| crystal | space group | system | functional | volume [Å³/atom] |
|---|---|---|---|---|
| InNiHfF7 | Cmcm | - | PBE+U | 15 |
| ordered MoS0.75SeTe0.25 | Pm | -1% uniaxial deformation along [010] | PET-OMAD-S+D3(BJ) (machine-learned potential) | 18 |
| AuAg7InGa | Pm | - | PBEsol | 17 |
| Ba2ScTaO6 | P4/mmm | - | SevenNet-l3i5 (machine-learned potential) | 14 |